CuAu-ordered GaAlAs2 [P-4m2], -1.5% biaxial strain in the (001) plane, other dimensions held by DFT (PBE) -> average nearest-neighbour interatomic distance 2.459 Å, distance from arsenic to the closest atom in its first coordination shell 2.457 Å, maximum first-shell As–neighbour separation r_max 2.466 Å
IrPtGeSi [Pm], +3.6% biaxial strain in (001), no Poisson relaxation by DFT (PBE) -> average nearest-neighbour interatomic distance 2.471 Å, distance from silicon to the closest atom in its first coordination shell 2.421 Å, maximum first-shell Si–neighbour separation r_max 3.031 Å